Calculated properties

With PBEsol on HSE06 geometries, we obtain for Ga on As's site next to N on As's site in zinc-blende GaAs [F-43m] (charge -1, spin 1/2, about C1 symmetry, nucleus: As with 4 Ga at 2.46 to 2.51 Å, 3.88 Å from the atom with the most spin) (remark: the isotropic part lacks core polarization; in a test radical the isotropic part was over 25% off the all-electron value) an isotropic ⁷⁵As hyperfine coupling a of 37.6 MHz and an axial ⁷⁵As hyperfine coupling b (A∥ = a + 2b) of 19.3 MHz.